Computed values

Calculations on NaAg3Br4 [I-42m] with r2SCAN+rVV10 yield a number of electrons in occupied 4d states per Ag atom of 9.9, a VBM-referenced center of mass of the occupied Ag 4d partial DOS of -2.19 eV, a number of electrons in occupied 4p states per Br atom of 5.6 and a VBM-referenced center of mass of the occupied Br 4p partial DOS of -2.58 eV. With HSE06 hybrid DFT, we obtain for ZnMn4N3 [P63/mmc] a computed bandgap of 0.00 eV. With r2SCAN meta-GGA, we obtain for GaRhEr [No. 62] a Re(ε) at 633 nm of -1.7 and an imaginary permittivity ε″ at 633 nm of 16. With r2SCAN meta-GGA, we obtain for SrPd5Si3 [Cmcm] a ratio of absorption cross-section to particle volume for a small sphere suspended in water at wavelengths of 400 to 700 nm of 22 μm²/μm³ and a ratio of absorption cross-section to particle volume for a small sphere suspended in water at wavelengths of 700 to 1350 nm of 5.1 μm²/μm³.